Calculated properties

Zr₂BiAs₃S₁₂ (Pm) by r²SCAN -> mean distance d_avg of the 3 nearest atoms from the Bi site 2.621 Å
AgHgBiS₃ (Cc) by r²SCAN -> mean distance d_avg of the 3 nearest atoms from the Bi site 2.659 Å